MACE-MPA-0 (machine-learned potential) run on InGa₄As₂P₃ (R3m, no. 160) finished: volume = 23 Å3/atom